First-principles data

DFT-r2SCAN gives Li4MgPd6Ag4Si16 in F-43m a calculated density of 5.38 g cm⁻³, a signed distance to the hull of all other phases (positive above) of 82 meV atom⁻¹, a cohesive energy of the solid of 4.06 eV per atom and a density of states at the Fermi level of 0.27 per eV per atom.
DFT-r2SCAN gives Hg2ZnO3 in Cmc21 a calculated density of 9.26 g cm⁻³, a signed distance to the hull of all other phases (positive above) of 115 meV atom⁻¹, a cohesive energy of the solid of 2.52 eV per atom and a density of states at the Fermi level of 0.022 per eV per atom.
r²SCAN+rVV10 gives CdBeSe2 in Pna21 a calculated density of 5.28 g cm⁻³, a signed distance to the hull of all other phases (positive above) of 20 meV atom⁻¹ and a cohesive energy of the solid of 3.47 eV per atom.
DFT-r2SCAN gives Ba2SrSn2O7 in I4/mmm a calculated density of 6.52 g cm⁻³, a signed distance to the hull of all other phases (positive above) of 15 meV atom⁻¹ and a cohesive energy of the solid of 5.23 eV per atom.
DFT-r2SCAN gives K2PdAs2 in Cmcm a calculated density of 3.94 g cm⁻³, a signed distance to the hull of all other phases (positive above) of -75 meV atom⁻¹ and a cohesive energy of the solid of 2.94 eV per atom.
DFT-r2SCAN predicts that ScTaOs2 in Fm-3m has a calculated density of 15.68 g cm⁻³, a signed distance to the hull of all other phases (positive above) of -92 meV atom⁻¹, a cohesive energy of the solid of 7.66 eV per atom and a density of states at the Fermi level of 0.09 per eV per atom.
DFT-r2SCAN predicts that M-type terbium tantalate has a calculated density of 9.04 g cm⁻³ and a signed distance to the hull of all other phases (positive above) of -66 meV atom⁻¹.
r²SCAN+U gives inverse spinel nickel ferrite in P4122 a calculated density of 5.34 g cm⁻³ and a signed distance to the hull of all other phases (positive above) of -32 meV atom⁻¹. In experiments on NiFe2O4 (spinel, Fd-3m), the density is 5.38 g/cm³ (298 K).
DFT-r2SCAN gives La3RhSn in Pnma a calculated density of 6.90 g cm⁻³, a signed distance to the hull of all other phases (positive above) of 4 meV atom⁻¹, a cohesive energy of the solid of 4.91 eV per atom and a density of states at the Fermi level of 0.74 per eV per atom.
r²SCAN+rVV10 predicts that BaAl2Te4 in P4/nbm has a calculated density of 4.75 g cm⁻³, a signed distance to the hull of all other phases (positive above) of -70 meV atom⁻¹ and a cohesive energy of the solid of 3.88 eV per atom.
DFT-r2SCAN predicts that Zr5Ge3 in P63/mcm has a calculated density of 7.05 g cm⁻³, a signed distance to the hull of all other phases (positive above) of -13 meV atom⁻¹, a cohesive energy of the solid of 5.89 eV per atom and a density of states at the Fermi level of 0.42 per eV per atom. Measurements on it find a density of 7.29 g/cm³ (Mn5Si3 type, x-ray density).
DFT (LDA) gives Co3Si in P63/mmc a calculated density of 8.65 g cm⁻³, a signed distance to the hull of all other phases (positive above) of 39 meV atom⁻¹ and a density of states at the Fermi level of 1.13 per eV per atom.